Simulation summary

Formula & Space group & System & Method & Result & expt. \\
\hline
Fe$_5$Sn$_7$ & I4mm & - & DFT (r2SCAN) & total magnetic moment per atom 0.00 μ_B/atom & - \\
CrCo$_3$ & P$\bar{6}$m2 & (0001) surface & DFT (r2SCAN) & E$_{surf}$ 2.18 J/m2 & - \\
Mg2SnSiP4 & I-4 & - & AMSET without the carriers' screening of phonons (r2SCAN's bands fitted to HSE06's, with spin-orbit coupling) & AMSET carrier mobility at an n-type doping level of 10¹⁹ cm⁻³ and T = 900 K 24 cm2/V·s & - \\
Ca2TiSnO6 & P21/c & - & hybrid DFT (HSE06) & calculated E$_g$ 4.85 eV & - \\
PbTi$_2$O$_6$ & Pbcn & temperature: 300 & Boltzmann equation in r2SCAN & average lattice thermal conductivity at 300 K from the Boltzmann transport equation with r2SCAN 3.96 W m-1 K-1; r2SCAN phonon thermal conductivity κ$_{ph}$ in the direction of poorest heat conduction at 300 K 3.09 W m-1 K-1; ratio of κ$_L$ in the most conductive direction to that in the least conductive at 300 K (Boltzmann transport, r²SCAN) 1.47; mean relative phonon linewidth at 300 K (BTE, r2SCAN) 2.74 %; off-diagonal share of the lattice thermal conductivity at 300 K from r2SCAN Boltzmann transport 18.64 % & - \\
rock-salt aluminium nitride & - & - & DFT (r2SCAN) & a-axis lattice thermal conductivity at 300 K (r2SCAN, phonon BTE) 75.34 W m-1 K-1; lattice thermal conductivity along the b axis at 300 K (BTE, r2SCAN) 75.34 W m-1 K-1; c-axis lattice thermal conductivity at 300 K from the Boltzmann transport equation with r2SCAN 75.34 W m-1 K-1; r2SCAN BTE mean free path Λ$_{50}$ at 50% thermal conductivity accumulation at 300 K 66.8 nm; direction-averaged phonon thermal conductivity of the isotopically pure crystal at 300 K from the Boltzmann transport equation with r2SCAN 75.38 W m-1 K-1; four-phonon scattering rate of heat-carrying phonons normalized to their total rate at 300 K (Boltzmann equation, r2SCAN functional) 5.6 % & AlN (P63mc): thermal conductivity 2.5 W/(cm K) (single crystal, 300 K, grown by sublimation); AlN (wurtzite, P63mc): thermal conductivity 180 W/(m K) (ceramic) \\
Cs2ZnTiS4 & Fddd & - & HSEsol & optical permittivity ε$_{opt}$ 3.69; lowest zone-centre optical mode frequency 19 cm-1; maximum zone-center phonon frequency with LO-TO splitting 484 cm-1 & - \\
LiCa$_3$Ga$_3$ & C2/m & (100) surface & DFT-PBEsol & work function φ 2.98 eV & - \\